{"compound": "Hf1 In1 Ni1 Rh1", "space_group": "#216", "system": "on the lattice of HfRuRhIn", "method": "SevenNet-0 (machine-learned potential)", "lowest ω_opt(Γ) (< 0 if imaginary) [cm-1]": 53.22}
{"compound": "In1 Lu1 Mg2 Y2", "space_group": "#164", "system": "+0.75% biaxial strain in the (0001) plane", "method": "r²SCAN", "lowest ω_opt(Γ) (< 0 if imaginary) [cm-1]": 75.20}